DFT results

| formula | space group | method | total magnetic moment per atom [μ_B/atom] | measured |
|---|---|---|---|---|
| B2 CoFe | Pm-3m | HSE | 2.49 | saturation moment per atom = 2.5 μB (ordered CsCl type, 298 K, atomically ordered, approximate value) |